DFT results

Formula  Symmetry  Method  a [Å]  Unit-cell parameter c [Å]  Mass density [g cm⁻³]  Average nearest-neighbour interatomic distance [Å]  min. O–1NN distance [Å]  Maximum distance from O to its first-shell neighbors [Å]
rhombohedral LaNd3Zr4O14  R-3m, #166  DFT (PBEsol)  7.512  18.45  6.410  2.144  2.085  2.359